Computed values

Formula	Space group	Theory	Volume per atom [A^3/atom]
K2Zn3S4	Ibam, No. 72	DFT (r2SCAN)	22.8